When Mg14HfSb in Amm2 is calculated with r2SCAN meta-GGA, the Bader partial charge averaged over Mg sites is 0.50 e, the Bader partial charge averaged over Hf sites is -3.77 e and the Bader partial charge averaged over Sb sites is -2.44 e.